Calculated properties

With r2SCAN+D3(BJ)-ATM, we obtain for a neutral Sn-on-Sb antisite (Sn_Sb) in a sheet of BiSbSnTe4 (28-atom cell) a net spin magnetization integrated over the cell of 1 Bohr magnetons and a maximum local spin moment of 0.114 Bohr magnetons. With PBEsol, we obtain for neutral Ar at an interstitial site (Ar_i) in Mn3Nb6O11 (P-3m1) (40-atom cell) (remark: not the ground state; doubtful: the moment doesn't fit the electron count, so bands are partly filled on this k-mesh) a net spin magnetization integrated over the cell of 29.65 Bohr magnetons and a maximum local spin moment of 4.284 Bohr magnetons. Calculations on a neutral Ag interstitial in Ag3CuF8 (R-3m) (24-atom cell) with r²SCAN (remark: doubtful) yield a net spin magnetization integrated over the cell of 1 Bohr magnetons. With LDA, we obtain for a neutral Au interstitial in RbAuS2O8 (P-1) (36-atom cell) a net spin magnetization integrated over the cell of 1 Bohr magnetons and a maximum local spin moment of 0.373 Bohr magnetons. With PBEsol, we obtain for a neutral V vacancy (4-fold site) in Gd2V2O7 (P-1) (44-atom cell) (remark: not the ground state) a net spin magnetization integrated over the cell of 59 Bohr magnetons and a maximum local spin moment of 6.856 Bohr magnetons. With r2SCAN+rVV10, we obtain for a neutral F interstitial in CdSbO3 (R3) (30-atom cell) (remark: doubtful) a net spin magnetization integrated over the cell of 0.122 Bohr magnetons and a maximum local spin moment of 0.023 Bohr magnetons. Calculations on In substituting for Si (site 1 of 2) in δ′-SrSiO3 (P21/c) (1 in 8) with MS1 yield a net spin magnetization integrated over the cell of 0.999 Bohr magnetons and a maximum local spin moment of 0.666 Bohr magnetons. Calculations on a Cd atom occupying an Ag lattice site (Cd_Ag) (site 2 of 2) in Ag3NbSe2Te2 (Cmm2) (1 in 12) with PBEsol yield a net spin magnetization integrated over the cell of 1 Bohr magnetons and a maximum local spin moment of 0.283 Bohr magnetons. Calculations on a neutral missing Ga atom (V_Ga) (site 1 of 4) in AlGa4In3Sb8 (Cm) (48-atom cell) with LDA (remark: doubtful: the moment doesn't fit the electron count, so bands are partly filled on this k-mesh) yield a net spin magnetization integrated over the cell of 0.797 Bohr magnetons and a maximum local spin moment of 0.238 Bohr magnetons. With LDA, we obtain for a Hf atom occupying a La lattice site (Hf_La) (site 2 of 2) in triclinic La2O9W2 (1 in 4) a net spin magnetization integrated over the cell of 0.999 Bohr magnetons and a maximum local spin moment of 0.446 Bohr magnetons. Calculations on an Ag atom occupying a Lu lattice site (Ag_Lu) in zircon-type LuO4V (1 in 6) with r²SCAN yield a net spin magnetization integrated over the cell of 2 Bohr magnetons and a maximum local spin moment of 0.610 Bohr magnetons. Calculations on a neutral missing Bi atom (V_Bi) (4-fold site) in Bi3KMg4 (P4/mmm) (32-atom cell) with PBEsol yield a net spin magnetization integrated over the cell of 1 Bohr magnetons and a maximum local spin moment of 0.067 Bohr magnetons. Calculations on an Al atom occupying a Cu lattice site (Al_Cu) (site 2 of 2) in BaCu3O4 (Cmmm) (1 in 12) with PBEsol (remark: doubtful) yield a net spin magnetization integrated over the cell of 0.364 Bohr magnetons. With HSE03, we obtain for a neutral V vacancy in Hf2VN3 (P-3m1) (24-atom cell) a net spin magnetization integrated over the cell of 7.057 Bohr magnetons and a maximum local spin moment of 2.000 Bohr magnetons. With r²SCAN, we obtain for a Rh atom occupying a Ge lattice site (Rh_Ge) in lithium niobate-type GeO3Zn (12.5% Rh) a net spin magnetization integrated over the cell of 1 Bohr magnetons and a maximum local spin moment of 0.544 Bohr magnetons. With WC, we obtain for a Na atom occupying a Ba lattice site (Na_Ba) in Ba3O9W2 (R-3c) (1 in 6) a net spin magnetization integrated over the cell of 1 Bohr magnetons and a maximum local spin moment of 0.575 Bohr magnetons.